Relaxed structures from a DFT study of interstitial Si near the interface of Si4O5N2 on Si(001)

They can include metastable forms and reference structures, such as a clean host or a free molecule. Learned potentials proposed many of the starting structures, and made any amorphous part.

A periodic cell (H6N22O54Si155), relaxed in r2SCAN:
237
Lattice="11.5491 0 0 0 11.5491 0 -0.5436 -0.5228 28.8671" pbc="T T T"
O 10.913 7.298 0.175
O 3.296 11.328 0.316
O 0.39 11.355 0.296
Si 10.295 11.421 0.497
Si 9.296 3.844 0.567
O 5.132 6.025 0.583
Si 4.56 7.537 0.647
Si 4.938 11.252 0.62
Si 2.194 3.558 0.656
Si 5.195 3.28 0.828
Si 9.465 7.452 1.01
Si 2.261 7.593 1.009
Si 1.84 11.355 1.115
Si 9.552 1.791 1.807
O 5.541 8.071 1.835
Si 5.46 5.239 2.028
Si 1.783 5.53 2.014
Si 9.543 9.586 1.958
Si 5.475 1.453 2.132
Si 1.828 1.829 2.231
Si 9.37 5.517 2.225
Si 5.522 9.664 2.28
Si 1.807 9.427 2.373
Si 7.571 1.723 3.253
Si 11.341 1.863 3.407
Si 7.375 5.613 3.401
Si 11.394 5.562 3.422
Si 7.603 9.658 3.381
Si 3.638 5.564 3.497
Si 11.328 9.462 3.51
Si 3.687 1.726 3.627
Si 3.677 9.571 3.733
Si 7.472 3.656 4.711
Si 7.481 7.615 4.691
Si 7.567 -0.06 4.809
Si 11.34 7.503 4.804
Si 11.348 11.454 4.779
Si 3.682 3.691 4.905
Si 11.359 3.708 4.853
Si 3.683 7.517 4.865
Si 3.627 11.451 5.048
Si 9.38 3.711 6.137
Si 9.387 7.538 6.122
Si 1.652 -0.107 6.249
Si 9.457 -0.097 6.184
Si 1.728 3.688 6.226
Si 5.628 3.681 6.201
Si 1.72 7.538 6.177
Si 5.626 7.562 6.173
Si 5.644 11.434 6.215
Si 9.418 1.814 7.547
Si 5.631 5.633 7.539
Si 9.386 5.631 7.519
Si 1.689 9.479 7.525
Si 5.602 9.487 7.54
Si 9.419 9.484 7.494
Si 1.703 1.791 7.605
Si 5.608 1.78 7.582
Si 1.724 5.633 7.567
Si 3.664 1.77 8.909
Si 7.512 1.772 8.94
Si 11.324 1.813 8.924
Si 3.683 5.638 8.902
Si 7.509 5.642 8.943
Si 11.319 5.63 8.895
Si 3.632 9.503 8.856
Si 7.518 9.496 8.903
Si 11.33 9.493 8.882
Si 3.64 7.601 10.236
Si 11.323 7.579 10.231
Si 3.64 -0.155 10.26
Si 7.498 -0.153 10.313
Si 11.312 -0.126 10.252
Si -0.19 3.713 10.286
Si 3.673 3.69 10.258
Si 7.507 3.697 10.273
Si 7.504 7.593 10.281
Si 1.699 -0.109 11.586
Si 1.761 3.689 11.634
Si 5.586 3.699 11.631
Si 9.425 3.66 11.612
Si 1.696 7.55 11.583
Si 9.436 7.616 11.626
Si 5.551 7.667 11.614
Si 5.537 -0.156 11.66
Si 9.43 -0.151 11.67
Si 9.476 5.626 12.844
Si 5.528 5.707 12.861
Si 1.682 9.505 12.892
Si 1.725 1.766 13.032
Si 5.567 1.763 13.011
Si 9.435 1.766 13.036
Si 1.745 5.624 12.967
Si 5.593 9.531 13.13
Si 9.43 9.504 13.077
Si 7.514 5.768 14.049
Si -0.219 5.464 14.262
Si 3.688 5.731 14.33
Si 3.528 9.51 14.337
Si -0.198 1.723 14.42
Si 7.487 1.716 14.381
Si 3.666 1.823 14.405
Si -0.143 9.431 14.39
Si 7.543 9.616 14.536
Si 7.351 3.844 15.294
Si -0.08 7.385 15.551
Si 7.559 7.533 15.604
Si 3.625 3.819 15.737
Si -0.151 -0.213 15.791
Si -0.258 3.615 15.823
Si 3.782 -0.041 15.88
Si 3.823 7.455 16.043
Si 7.65 -0.022 16.064
Si 2.554 9.394 16.425
Si 9.089 3.855 16.767
Si 5.653 4.411 16.81
Si 9.525 7.077 16.789
Si 1.74 0.293 17.042
H 1.642 1.797 17.049
Si 5.865 6.739 16.996
Si 1.681 6.778 16.984
Si 1.715 4.312 17.073
Si 5.638 -0.052 17.358
N 9.328 5.421 17.432
Si 9.72 -0.047 17.479
O 8.331 2.759 17.807
O 5.444 10.11 18.268
O 6.053 3.928 18.364
O 1.389 7.633 18.363
N 9.797 7.628 18.428
O 10.276 1.11 18.537
N 5.692 1.33 18.47
O 6.339 6.932 18.549
O 9.502 10.227 18.464
Si 6.932 2.59 18.64
O 1.998 3.699 18.576
Si 9.739 6.002 18.971
Si 1.869 -0.065 19.366
Si 9.411 8.931 19.432
O 11.171 5.449 19.494
N 3.585 -0.13 19.62
O 3.448 8.627 19.629
Si 4.455 9.911 19.574
Si 4.565 1.296 19.816
Si 1.842 8.323 19.751
Si 7.181 7.048 19.927
Si 10.89 1.311 20.048
N 1.067 1.474 19.98
N 7.827 8.657 20.034
N 1.207 9.962 20.041
O 7.43 2.317 20.146
Si 1.944 3.023 20.056
N 8.523 5.911 20.148
N 3.508 2.504 20.587
O 7.581 -0.313 20.821
O 1.38 7.097 20.801
O 10.396 9.01 20.773
O 5.433 9.688 20.846
O 10.624 -0.026 20.909
O 10.16 2.487 20.903
Si 0.471 5.689 20.866
O 1.349 4.277 21.004
H 6.181 6.827 20.971
Si 7.038 9.733 21.089
Si -0.075 10.178 21.179
Si 7.069 1.169 21.261
N 5.389 1.138 21.372
Si 9.033 5.626 21.757
H 2.925 0.502 22.103
Si 3.898 1.597 22.093
N 10.761 5.841 22.062
O 8.629 4.137 22.242
Si 9.27 2.659 22.274
O 8.022 1.629 22.483
O 8.115 6.678 22.581
O 7.346 9.26 22.622
O 0.57 10.367 22.667
Si 7.245 7.806 23.333
O 5.654 7.424 23.375
O 10.205 2.448 23.564
O 3.953 2.048 23.659
Si 10.966 6.15 23.745
H 1.246 4.702 23.769
O 10.801 7.737 24.085
Si 1.02 10.886 24.165
N 0.871 5.457 24.329
O 3.232 8.086 24.338
O 2.525 -0.071 24.38
H 7.086 4.368 24.354
O 9.654 5.522 24.486
O 0.064 0.548 24.631
Si 4.714 7.51 24.691
Si 3.586 1.04 24.926
Si 10.501 1.669 24.945
N 7.843 7.743 24.938
N 0.882 9.48 25.127
N 7.113 4.947 25.182
Si 8.388 6.08 25.336
O 4.923 0.276 25.428
O 4.604 6.026 25.377
Si 10.909 8.754 25.351
O 9.793 9.917 25.434
Si 2.202 8.501 25.544
O 9.216 0.926 25.596
N 5.382 8.62 25.824
O 11.011 2.788 25.981
Si 1.355 5.552 25.983
Si 7.063 8.832 26.043
N 7.276 10.554 26.025
O 3.03 1.951 26.142
Si 5.734 5.143 26.174
O 1.816 7.081 26.227
Si 8.903 11.021 26.239
O 2.482 4.473 26.41
O 2.963 9.388 26.65
Si 5.938 -0.079 26.66
O 10.882 7.918 26.731
N 5.098 3.67 26.799
Si 3.404 3.286 27.022
N 0.008 5.259 27.023
N 8.87 6.155 26.961
Si 4.455 9.105 27.171
O 6.498 1.299 27.309
Si -0.393 3.617 27.353
O 6.291 6.037 27.423
Si 10.46 6.515 27.438
O 7.452 8.385 27.563
O 9.224 11.021 27.832
Si 6.08 2.753 27.931
N 5.1 10.541 27.883
Si 7.622 6.798 27.958
O 0.723 2.828 28.201
O 4.369 7.891 28.217
O 9.889 3.592 28.322
O 7.43 3.456 28.477
H 1.2 7.321 28.522
N 3.189 2.983 28.735

A periodic cell (H6N22O54Si155), relaxed in r2SCAN:
237
Lattice="11.5491 0 0 0 11.5491 0 -0.5436 -0.5228 28.8671" pbc="T T T"
O 10.907 7.303 0.181
O 0.391 11.349 0.29
O 3.301 11.326 0.317
Si 10.296 11.422 0.49
Si 2.194 3.553 0.637
Si 9.293 3.851 0.588
O 5.144 6.021 0.587
Si 4.564 7.531 0.649
Si 4.942 11.251 0.625
Si 5.205 3.285 0.826
Si 9.459 7.45 1.015
Si 2.264 7.587 1.007
Si 1.841 11.349 1.11
Si 9.555 1.789 1.807
O 5.544 8.068 1.836
Si 5.464 5.237 2.035
Si 1.779 5.521 2.003
Si 9.542 9.586 1.954
Si 5.483 1.456 2.13
Si 1.829 1.826 2.217
Si 9.358 5.521 2.241
Si 5.525 9.66 2.283
Si 1.811 9.422 2.369
Si 7.579 1.72 3.254
Si 11.348 1.858 3.401
Si 7.372 5.61 3.421
Si 11.396 5.557 3.417
Si 7.607 9.653 3.38
Si 3.633 5.558 3.491
Si 11.332 9.455 3.502
Si 3.688 1.725 3.616
Si 3.679 9.565 3.732
Si 7.487 3.649 4.724
Si 7.488 7.614 4.698
Si 7.575 -0.066 4.804
Si 11.372 3.702 4.847
Si 11.349 7.497 4.799
Si 11.358 11.446 4.77
Si 3.687 3.686 4.9
Si 3.687 7.51 4.861
Si 3.633 11.45 5.039
Si 9.407 3.699 6.146
Si 9.401 7.528 6.12
Si 1.661 -0.114 6.243
Si 9.469 -0.11 6.172
Si 1.738 3.682 6.225
Si 5.632 3.673 6.198
Si 1.727 7.532 6.176
Si 5.629 7.555 6.17
Si 5.652 11.429 6.204
Si 9.445 1.789 7.545
Si 5.642 5.625 7.536
Si 9.412 5.625 7.524
Si 1.703 9.474 7.522
Si 5.611 9.483 7.528
Si 9.438 9.476 7.485
Si 1.716 1.781 7.601
Si 5.619 1.77 7.572
Si 1.737 5.627 7.566
Si 3.679 1.753 8.902
Si 7.531 1.772 8.917
Si 11.349 1.775 8.936
Si 3.694 5.632 8.9
Si 7.527 5.626 8.932
Si 11.344 5.628 8.911
Si 3.649 9.498 8.85
Si 7.534 9.482 8.88
Si 11.345 9.485 8.882
Si 3.69 3.674 10.24
Si -0.189 7.589 10.248
Si 3.667 7.6 10.23
Si -0.183 -0.163 10.291
Si 3.661 -0.167 10.264
Si 7.519 -0.156 10.268
Si 7.519 3.685 10.268
Si 11.354 3.687 10.271
Si 7.527 7.577 10.257
Si 5.58 -0.159 11.624
Si 9.433 -0.142 11.641
Si 1.76 3.643 11.581
Si 5.595 3.691 11.62
Si 9.433 3.661 11.617
Si 1.744 7.557 11.603
Si 5.586 7.646 11.592
Si 9.451 7.597 11.609
Si 1.762 -0.17 11.661
Si 1.755 5.577 12.882
Si 9.495 5.627 12.862
Si 5.531 5.696 12.853
Si 5.581 1.747 12.989
Si 1.747 1.755 13.035
Si 9.425 1.758 13.031
Si 1.799 9.454 13.044
Si 9.41 9.508 13.022
Si 5.635 9.527 13.069
Si 7.514 5.777 14.02
Si -0.138 5.463 14.282
Si 3.619 5.641 14.32
Si -0.19 9.481 14.321
Si -0.201 1.692 14.397
Si 7.479 1.731 14.383
Si 3.696 1.758 14.396
Si 3.732 9.475 14.467
Si 7.551 9.628 14.508
Si 7.344 3.875 15.284
Si -0.207 7.474 15.511
Si 7.506 7.541 15.574
Si 3.661 3.717 15.721
Si -0.185 -0.225 15.796
Si 3.723 -0.124 15.819
Si -0.279 3.566 15.801
Si 3.778 7.542 15.872
Si 1.777 6.124 16.046
Si 7.616 -0.013 16.061
Si 9.076 3.865 16.754
Si 5.633 4.435 16.803
Si 9.444 7.103 16.809
Si 1.609 8.448 16.886
Si 1.725 4.048 17.035
Si 5.787 6.789 16.979
Si 1.739 0.071 17.062
H 1.746 1.588 17.127
Si 5.572 -0.047 17.319
N 9.322 5.433 17.424
Si 9.684 -0.033 17.477
O 8.31 2.764 17.782
O 5.352 10.106 18.226
N 5.654 1.34 18.442
O 6.049 3.947 18.353
N 9.751 7.642 18.438
O 1.197 8.013 18.416
O 10.26 1.128 18.529
O 6.33 6.958 18.518
O 9.488 10.243 18.472
Si 6.911 2.592 18.613
O 1.995 3.649 18.594
Si 9.73 6.011 18.967
Si 1.842 -0.053 19.437
Si 9.389 8.953 19.445
O 11.166 5.474 19.486
N 3.566 -0.092 19.632
O 3.394 8.684 19.61
Si 4.425 9.947 19.576
Si 4.551 1.325 19.815
Si 7.164 7.053 19.909
Si 1.79 8.431 19.854
Si 10.86 1.338 20.043
N 1.041 1.482 20.003
N 7.804 8.665 20.038
O 7.423 2.308 20.113
Si 1.928 3.02 20.088
N 8.51 5.914 20.143
N 1.224 10.048 20.251
N 3.492 2.515 20.616
O 7.569 -0.31 20.82
O 1.38 7.11 20.783
O 10.375 9.051 20.785
O 5.413 9.707 20.833
O 10.551 0.022 20.92
O 10.15 2.534 20.888
Si 0.462 5.706 20.857
H 6.158 6.821 20.945
O 1.337 4.295 21.006
Si 7.017 9.742 21.092
Si 7.068 1.18 21.245
Si -0.147 10.245 21.263
N 5.39 1.159 21.361
Si 9.025 5.641 21.755
H 2.945 0.488 22.118
Si 3.903 1.596 22.103
N 10.756 5.865 22.057
Si 9.271 2.675 22.271
O 8.631 4.155 22.257
O 8.021 1.648 22.463
O 8.103 6.696 22.569
O 7.319 9.272 22.625
O 0.407 10.45 22.778
Si 7.232 7.814 23.334
O 5.643 7.428 23.376
O 10.214 2.425 23.552
O 3.96 2.048 23.668
Si 10.967 6.164 23.743
H 1.25 4.716 23.769
O 10.814 7.751 24.091
Si 0.98 10.93 24.242
H 7.082 4.383 24.342
N 0.867 5.464 24.332
O 3.225 8.099 24.345
O 2.503 -0.053 24.387
O 9.651 5.539 24.477
Si 4.705 7.515 24.694
O 0.078 0.605 24.776
Si 3.579 1.045 24.934
N 7.839 7.749 24.935
Si 10.465 1.699 24.974
N 7.111 4.956 25.174
N 0.876 9.499 25.164
Si 8.387 6.087 25.335
O 4.907 0.266 25.434
O 4.598 6.028 25.375
Si 10.903 8.766 25.36
O 9.788 9.932 25.425
O 9.171 0.936 25.581
Si 2.2 8.517 25.556
N 5.379 8.618 25.828
O 10.899 2.851 26.003
Si 1.355 5.564 25.986
Si 7.059 8.832 26.045
N 7.267 10.553 26.025
O 3.028 1.962 26.145
Si 5.733 5.148 26.169
O 1.811 7.094 26.23
Si 8.89 11.028 26.233
O 2.485 4.485 26.41
Si 5.93 -0.082 26.662
O 10.865 7.934 26.74
O 2.968 9.397 26.66
N 5.102 3.675 26.795
Si 3.407 3.296 27.022
N 0.013 5.281 27.032
N 8.87 6.156 26.96
Si 4.458 9.103 27.18
O 6.489 1.298 27.304
Si -0.402 3.648 27.376
O 6.291 6.038 27.419
Si 10.456 6.527 27.445
O 7.453 8.385 27.563
O 9.225 11.033 27.824
Si 6.09 2.757 27.926
N 5.106 10.537 27.89
Si 7.621 6.797 27.959
O 0.741 2.831 28.164
O 4.369 7.885 28.219
O 7.46 3.442 28.447
O 9.933 3.65 28.411
H 1.203 7.322 28.521
N 3.198 2.987 28.733

A periodic cell (H6N22O54Si155, charge +1, net moment 1 μB), relaxed in r2SCAN:
237
Lattice="11.5491 0 0 0 11.5491 0 -0.5436 -0.5228 28.8671" pbc="T T T"
O 10.907 7.306 0.182
O 0.392 11.348 0.295
O 3.303 11.325 0.322
Si 10.298 11.422 0.491
Si 2.194 3.552 0.638
Si 9.292 3.852 0.587
O 5.148 6.024 0.59
Si 4.945 11.252 0.625
Si 4.568 7.534 0.652
Si 5.204 3.284 0.825
Si 9.458 7.451 1.014
Si 2.266 7.588 1.008
Si 1.843 11.349 1.112
Si 9.556 1.789 1.808
O 5.544 8.069 1.844
Si 5.466 5.236 2.034
Si 1.781 5.522 2.003
Si 9.543 9.586 1.956
Si 5.484 1.456 2.132
Si 1.831 1.826 2.22
Si 9.36 5.522 2.241
Si 5.527 9.662 2.284
Si 1.813 9.421 2.372
Si 7.58 1.718 3.257
Si 11.349 1.857 3.402
Si 7.374 5.608 3.421
Si 11.397 5.556 3.416
Si 7.609 9.653 3.384
Si 3.635 5.558 3.491
Si 11.332 9.455 3.504
Si 3.69 1.724 3.618
Si 3.681 9.566 3.734
Si 7.49 3.647 4.725
Si 7.489 7.612 4.698
Si 7.576 -0.067 4.811
Si 11.374 3.701 4.847
Si 11.351 7.495 4.797
Si 11.358 11.446 4.773
Si 3.69 3.686 4.9
Si 3.689 7.509 4.86
Si 3.635 11.45 5.043
Si 9.41 3.697 6.147
Si 9.403 7.525 6.12
Si 9.472 -0.111 6.181
Si 1.74 3.68 6.223
Si 5.634 3.671 6.199
Si 1.729 7.53 6.173
Si 5.63 7.553 6.17
Si 1.661 11.433 6.244
Si 5.653 11.427 6.212
Si 5.643 5.623 7.535
Si 9.415 5.623 7.524
Si 1.704 9.47 7.52
Si 5.61 9.476 7.533
Si 9.442 9.468 7.489
Si 1.718 1.78 7.6
Si 5.62 1.772 7.578
Si 9.449 1.791 7.553
Si 1.74 5.625 7.563
Si 3.676 1.751 8.904
Si 7.533 1.77 8.925
Si 11.356 1.775 8.941
Si 3.694 5.628 8.898
Si 7.529 5.623 8.929
Si 11.349 5.625 8.909
Si 3.645 9.491 8.852
Si 7.535 9.475 8.882
Si 11.352 9.478 8.885
Si 3.686 3.674 10.243
Si 3.66 7.591 10.234
Si -0.18 -0.168 10.289
Si 3.661 -0.173 10.26
Si 7.522 -0.165 10.268
Si -0.185 3.691 10.277
Si 7.523 3.69 10.273
Si -0.181 7.58 10.254
Si 7.528 7.569 10.26
Si 5.582 -0.168 11.617
Si 9.437 -0.149 11.638
Si 1.766 3.637 11.604
Si 5.592 3.679 11.622
Si 9.442 3.653 11.62
Si 1.745 7.553 11.627
Si 9.457 7.602 11.61
Si 5.581 7.651 11.591
Si 1.763 -0.175 11.656
Si 5.545 5.695 12.842
Si 1.753 5.569 12.92
Si 9.481 5.628 12.854
Si 1.748 1.741 13.037
Si 5.589 1.733 12.983
Si 9.424 1.748 13.026
Si 1.801 9.456 13.047
Si 9.412 9.505 13.028
Si 5.639 9.525 13.07
Si 7.514 5.775 14.042
Si -0.177 5.427 14.275
Si 3.66 5.618 14.319
Si -0.183 9.476 14.325
Si -0.203 1.668 14.389
Si 3.703 1.732 14.382
Si 7.482 1.718 14.382
Si 3.732 9.478 14.466
Si 7.552 9.634 14.511
Si 7.341 3.859 15.284
Si -0.196 7.451 15.507
Si 7.516 7.551 15.581
Si 3.687 3.685 15.709
Si -0.191 -0.231 15.805
Si 3.729 -0.128 15.827
Si 11.242 3.534 15.797
Si 3.79 7.537 15.87
Si 7.618 -0.015 16.067
Si 1.794 6.178 16.133
Si 9.063 3.86 16.766
Si 5.639 4.425 16.81
Si 9.449 7.091 16.818
Si 1.595 8.548 16.874
Si 1.728 3.977 16.989
Si 5.801 6.777 16.983
Si 1.739 0.086 17.059
H 1.747 1.611 17.106
Si 5.576 -0.049 17.325
N 9.316 5.426 17.427
Si 9.679 -0.033 17.485
O 8.306 2.756 17.784
O 5.35 10.101 18.22
N 5.653 1.34 18.438
O 6.05 3.943 18.355
N 9.751 7.639 18.437
O 1.191 8.057 18.383
O 10.257 1.13 18.525
O 6.322 6.952 18.521
O 9.483 10.238 18.469
Si 6.909 2.586 18.621
O 1.99 3.677 18.567
Si 9.722 6.008 18.976
Si 1.841 -0.041 19.44
Si 9.383 8.951 19.449
O 11.163 5.473 19.475
N 3.565 -0.089 19.622
O 3.387 8.688 19.586
Si 4.422 9.948 19.573
Si 4.549 1.327 19.814
Si 1.783 8.445 19.841
Si 7.157 7.051 19.92
Si 10.856 1.347 20.043
N 1.04 1.498 19.983
N 7.798 8.663 20.036
O 7.419 2.307 20.117
Si 1.931 3.035 20.069
N 8.502 5.912 20.145
N 1.218 10.059 20.239
N 3.492 2.526 20.596
O 1.37 7.117 20.747
O 7.559 -0.309 20.815
O 10.375 9.055 20.78
O 5.407 9.703 20.828
O 10.554 0.028 20.915
O 10.145 2.539 20.886
Si 0.456 5.711 20.85
H 6.143 6.82 20.947
O 1.341 4.305 20.983
Si 7.012 9.742 21.095
Si 7.063 1.179 21.253
Si -0.149 10.251 21.265
N 5.382 1.163 21.359
Si 9.022 5.644 21.762
H 2.923 0.514 22.104
Si 3.896 1.61 22.101
N 10.756 5.869 22.052
Si 9.269 2.677 22.277
O 8.626 4.156 22.256
O 8.019 1.647 22.465
O 8.098 6.707 22.559
O 7.316 9.275 22.624
O 0.414 10.453 22.772
Si 7.229 7.818 23.34
O 5.641 7.433 23.375
O 10.215 2.428 23.552
O 3.958 2.054 23.664
Si 10.968 6.169 23.744
H 1.219 4.686 23.788
O 10.818 7.755 24.088
Si 0.984 10.933 24.242
H 7.079 4.381 24.346
N 0.866 5.464 24.33
O 3.225 8.105 24.344
O 2.508 -0.049 24.378
O 9.644 5.545 24.464
Si 4.704 7.518 24.696
O 0.081 0.609 24.768
Si 3.581 1.048 24.934
N 7.84 7.752 24.935
Si 10.468 1.701 24.976
N 7.109 4.959 25.174
N 0.877 9.503 25.162
Si 8.385 6.088 25.335
O 4.91 0.272 25.432
O 4.597 6.031 25.376
Si 10.904 8.77 25.361
O 9.789 9.935 25.424
O 9.175 0.94 25.584
Si 2.2 8.52 25.556
N 5.38 8.62 25.83
O 10.909 2.855 25.999
Si 1.354 5.565 25.986
Si 7.06 8.835 26.048
N 7.268 10.556 26.026
O 3.027 1.964 26.143
Si 5.731 5.151 26.17
O 1.808 7.096 26.225
Si 8.892 11.031 26.235
O 2.483 4.486 26.411
Si 5.932 -0.077 26.662
O 10.866 7.936 26.739
O 2.967 9.397 26.663
N 5.101 3.677 26.796
Si 3.406 3.298 27.022
N 0.014 5.283 27.035
N 8.871 6.157 26.959
Si 4.458 9.106 27.181
O 6.492 1.302 27.304
Si -0.402 3.65 27.376
O 6.29 6.042 27.42
Si 10.457 6.529 27.445
O 7.456 8.387 27.565
O 9.227 11.033 27.826
Si 6.089 2.759 27.925
N 5.106 10.541 27.89
Si 7.622 6.799 27.958
O 0.737 2.831 28.169
O 4.373 7.891 28.225
O 9.929 3.647 28.406
O 7.455 3.447 28.454
H 1.203 7.325 28.523
N 3.197 2.987 28.734

A periodic cell (H6N22O54Si155, charge +2), relaxed in r2SCAN:
237
Lattice="11.5491 0 0 0 11.5491 0 -0.5436 -0.5228 28.8671" pbc="T T T"
O 10.919 7.297 0.183
O 3.311 11.334 0.335
O 0.402 11.358 0.31
Si 10.308 11.424 0.501
Si 9.3 3.845 0.574
O 5.155 6.027 0.601
Si 4.953 11.258 0.627
Si 2.2 3.558 0.662
Si 4.578 7.539 0.66
Si 5.201 3.282 0.832
Si 9.472 7.451 1.016
Si 2.277 7.593 1.015
Si 1.852 11.357 1.125
Si 9.565 1.794 1.816
O 5.555 8.075 1.853
Si 5.477 5.237 2.04
Si 1.796 5.532 2.024
Si 9.555 9.586 1.964
Si 5.493 1.459 2.146
Si 1.841 1.832 2.244
Si 9.384 5.518 2.236
Si 5.54 9.668 2.291
Si 1.823 9.426 2.382
Si 7.591 1.726 3.265
Si 11.355 1.866 3.414
Si 7.394 5.61 3.418
Si 11.409 5.564 3.429
Si 7.622 9.661 3.391
Si 3.652 5.564 3.505
Si 11.342 9.464 3.513
Si 3.703 1.73 3.634
Si 3.692 9.576 3.741
Si 7.502 3.657 4.732
Si 7.502 7.618 4.701
Si 7.587 -0.058 4.819
Si 11.36 7.506 4.809
Si 11.366 11.456 4.783
Si 3.703 3.694 4.916
Si 11.383 3.711 4.861
Si 3.702 7.52 4.868
Si 3.647 11.455 5.057
Si 9.411 7.542 6.13
Si 5.665 -0.111 6.222
Si 9.481 -0.097 6.191
Si 1.75 3.692 6.235
Si 5.65 3.682 6.211
Si 9.418 3.71 6.16
Si 1.741 7.545 6.179
Si 5.644 7.568 6.176
Si 1.669 -0.103 6.252
Si 5.651 5.639 7.542
Si 9.422 5.641 7.533
Si 1.715 9.485 7.528
Si 5.622 9.492 7.544
Si 9.448 9.488 7.502
Si 1.729 1.792 7.609
Si 5.632 1.784 7.591
Si 9.458 1.804 7.566
Si 1.75 5.641 7.57
Si 3.685 1.772 8.914
Si 7.544 1.777 8.941
Si 3.704 5.649 8.905
Si 7.536 5.647 8.937
Si 11.359 5.648 8.914
Si 3.655 9.51 8.862
Si 7.542 9.5 8.9
Si 11.361 9.497 8.891
Si 11.368 1.795 8.95
Si 3.672 7.611 10.242
Si -0.169 -0.149 10.295
Si 3.675 -0.15 10.269
Si 7.52 -0.149 10.306
Si -0.169 3.715 10.282
Si 3.692 3.697 10.252
Si 7.519 3.707 10.268
Si -0.167 7.603 10.261
Si 7.531 7.597 10.272
Si 1.774 3.69 11.623
Si 5.6 3.7 11.625
Si 9.443 3.685 11.602
Si 1.757 7.573 11.636
Si 9.469 7.622 11.614
Si 5.588 7.669 11.607
Si 1.775 -0.147 11.658
Si 5.57 -0.148 11.662
Si 9.457 -0.132 11.656
Si 5.54 5.706 12.845
Si 9.478 5.647 12.851
Si 1.778 1.775 13.029
Si 5.563 1.773 13.011
Si 9.408 1.789 13.014
Si 1.778 5.616 12.964
Si 1.854 9.486 13.043
Si 5.613 9.533 13.107
Si 9.403 9.52 13.051
Si 7.512 5.786 14.049
Si -0.198 5.444 14.243
Si -0.195 1.824 14.342
Si 3.709 5.679 14.319
Si -0.14 9.437 14.285
Si 3.68 1.822 14.44
Si 7.477 1.757 14.383
Si 3.722 9.465 14.541
Si 7.546 9.634 14.526
Si 7.332 3.881 15.308
Si -0.105 7.39 15.557
Si 7.513 7.557 15.592
Si -0.265 -0.119 15.712
Si 3.74 -0.09 15.819
Si 3.631 3.808 15.755
Si -0.273 3.639 15.86
Si 3.754 7.477 15.889
Si 7.604 0.004 16.038
Si 9.061 3.881 16.779
Si 5.63 4.447 16.831
Si 9.446 7.107 16.809
Si 0.173 9.436 16.923
Si 1.738 0.088 17.041
H 1.518 1.581 17.01
Si 1.753 6.806 16.975
Si 5.789 6.797 16.982
Si 1.719 4.314 17.075
Si 5.578 -0.037 17.35
N 9.312 5.456 17.435
Si 9.606 -0.032 17.548
O 8.315 2.766 17.802
O 5.371 10.111 18.236
O 1.423 7.704 18.33
N 5.649 1.348 18.449
O 6.053 3.954 18.373
N 9.756 7.677 18.437
O 10.267 1.101 18.543
O 6.299 6.972 18.529
O 9.304 10.273 18.543
Si 6.91 2.597 18.638
O 1.977 3.647 18.552
Si 9.722 6.034 18.983
Si 1.845 -0.079 19.425
O 11.166 5.496 19.474
Si 9.32 8.942 19.488
N 3.559 -0.112 19.616
O 3.433 8.653 19.587
Si 4.438 9.933 19.584
Si 4.542 1.32 19.823
Si 1.843 8.326 19.778
Si 7.119 7.023 19.937
N 1.049 1.456 19.973
Si 10.871 1.308 20.072
O 7.423 2.288 20.126
Si 1.926 3.016 20.056
N 8.5 5.919 20.141
N 7.755 8.633 20.084
N 1.183 9.948 20.08
N 3.484 2.513 20.593
O 7.553 -0.324 20.843
O 1.384 7.084 20.777
O 10.351 9.017 20.786
O 10.599 -0.034 20.911
O 10.149 2.49 20.91
Si 0.449 5.688 20.868
O 5.392 9.711 20.861
O 1.316 4.27 20.976
H 6.108 6.745 20.954
Si 6.994 9.733 21.138
Si -0.112 10.171 21.221
Si 7.056 1.167 21.269
N 5.372 1.153 21.362
Si 9.014 5.64 21.765
H 2.911 0.509 22.101
Si 3.887 1.604 22.109
N 10.747 5.853 22.057
O 8.613 4.146 22.228
Si 9.256 2.67 22.29
O 8.008 1.64 22.481
O 8.091 6.706 22.556
O 7.306 9.274 22.663
O 0.547 10.371 22.687
O 5.64 7.416 23.384
Si 7.226 7.806 23.36
O 10.194 2.458 23.572
O 3.951 2.046 23.669
H 1.16 4.628 23.817
Si 10.96 6.155 23.753
O 10.809 7.741 24.088
Si 1.014 10.893 24.191
N 0.862 5.45 24.327
O 3.229 8.097 24.347
O 2.523 -0.068 24.38
H 7.077 4.358 24.37
O 9.631 5.529 24.463
O 0.062 0.564 24.631
Si 4.705 7.511 24.707
Si 3.586 1.037 24.943
Si 10.495 1.677 24.958
N 7.84 7.739 24.95
N 0.879 9.486 25.142
N 7.104 4.949 25.189
Si 8.382 6.074 25.349
O 4.924 0.273 25.433
O 4.595 6.029 25.394
Si 10.906 8.757 25.362
O 9.792 9.92 25.433
O 9.212 0.929 25.601
Si 2.2 8.505 25.556
N 5.382 8.621 25.834
O 11.011 2.796 25.987
Si 1.352 5.549 25.985
N 7.278 10.554 26.035
Si 7.063 8.832 26.058
O 3.028 1.948 26.154
Si 5.728 5.146 26.186
O 1.806 7.08 26.221
Si 8.905 11.023 26.246
O 2.477 4.468 26.411
Si 5.943 -0.076 26.666
O 10.877 7.918 26.737
O 2.961 9.384 26.668
N 5.096 3.671 26.807
Si 3.404 3.287 27.029
N 0.01 5.259 27.032
N 8.873 6.149 26.969
Si 4.457 9.108 27.183
O 6.503 1.302 27.312
Si -0.39 3.619 27.364
O 6.293 6.039 27.432
Si 10.462 6.513 27.447
O 7.458 8.384 27.575
O 9.237 11.023 27.838
Si 6.085 2.755 27.935
N 5.105 10.546 27.891
Si 7.625 6.796 27.967
O 0.726 2.827 28.213
O 4.381 7.898 28.235
O 9.892 3.592 28.333
O 7.431 3.458 28.491
H 1.211 7.323 28.53
N 3.194 2.987 28.745
